formula  symmetry  system  theory  remark  highest stable charge state [e]  lowest stable charge state [e]
Aurivillius-phase strontium bismuth tantalate  Cmc21  Fe-for-Ta substitution  HSE06  this method missed its lab check  3  -3
Al8SbAs7  F-43m  Br-for-As substitution, site 24g of an ordered alloy, 4 Al neighbours, ⟨d⟩ = 2.47 Å  HSE06  -  2  0.00